C$_{4}$H$_{12}$Sb$_{10}$S$_{8}$ (P$\bar{1}$, #2), at 2 GPa / r²SCAN+D3(BJ) / V/N 18 Å3/atom
C6Br4O6Ru2 (C2/m) / optB88-vdW (remark: doubtful) / hole eff. mass (directional harmonic avg.) 6.083 m₀
Be$_{2}$Hg$_{2}$S$_{3}$Te (P4mm, #99) / PBEsol / formation enthalpy -0.2 eV per atom
AgSnAs (C2), on the lattice of AuSnAs / HSE06 / calculated bandgap 0.0 eV
PtSnTi$_{2}$S$_{8}$ (P2/m, #10), +1% biaxial strain in the (001) plane / r²SCAN+D3(BJ) / V/N 20 Å3/atom
Cs$_{2}$Se$_{5}$ (C2/m, #12) / PET-OMAD-S (machine-learned potential) (remark: without LO-TO splitting) / top zone-centre optical mode 257 1/cm
CuAgNi$_{6}$ (C2/m, #12) / EAM (force field) / G$_{Hill}$ 50.41 GPa / E$_{VRH}$ 133.8 GPa / ν (Hill average) 0.327 / longitudinal acoustic velocity (polycrystalline average) 4.645 km/s / polycrystalline transverse sound velocity 2.357 km/s / Debye temperature from elastic constants 343.7 K
CrHf$_{3}$Se$_{8}$ (P$\bar{3}$m1, #164) / HSE06 / magnetic moment per atom 0.2 μB/atom
GaNi$_{5}$Ti$_{4}$ (P4/mmm, #123) / r²SCAN / formation enthalpy -0.4 eV per atom
PbAlZn$_{4}$Y$_{4}$ (P4/m, #83), -0.8% biaxial strain in the (100) plane / r²SCAN / c-axis lattice parameter 4.453 Å / ρ 6.384 g/cm3 / average nearest-neighbor distance ⟨d$_{NN}$⟩ 2.750 Å / shortest Zn–neighbor distance in the first coordination shell 2.479 Å / longest Zn–neighbour distance in the first coordination sphere 3.159 Å / strain perpendicular to the (100) plane 0.502 %
TlZn$_{7}$Ba$_{2}$ (P$\bar{4}$m2, #115) / PET-OMat-S (machine-learned potential) (remark: without LO-TO splitting) / top zone-centre optical mode 150 1/cm
Al$_{5}$InP$_{2}$As$_{4}$ (P3m1, #156) / DD-RSH-CAM / calculated E$_{g}$ (direct) 1.942 eV
Pt$_{3}$CoCa$_{2}$ (R$\bar{3}$m, #166) / MACE-MPA-0 (machine-learned potential) (remark: not the ground state) / G$_{Hill}$ 49.42 GPa / E$_{VRH}$ 128.7 GPa / single-crystal elastic constant C11 183.0 GPa / single-crystal elastic constant C12 72.50 GPa / single-crystal elastic constant C13 68.62 GPa / single-crystal elastic constant C33 187.3 GPa
C$_{2}$N$_{2}$Te (Cmce, #64) / PBEsol (remark: doubtful: it includes the strain energy of another functional's geometry) / formation enthalpy 0.7 eV per atom
C$_{4}$H$_{6}$Cl$_{10}$Sn$_{4}$ (P$\bar{1}$, #2) / rVV10 / G$_{Hill}$ 5.93 GPa / E$_{VRH}$ 15.40 GPa / ν (Hill average) 0.298
PdTa$_{2}$Si$_{2}$ (P4/mbm, #127) / SevenNet-l3i5 (machine-learned potential) / single-crystal elastic constant C44 87.09 GPa / ν (Hill average) 0.362 / longitudinal acoustic velocity (polycrystalline average) 4.796 km/s / polycrystalline transverse sound velocity 2.233 km/s / Debye temperature from elastic constants 301.9 K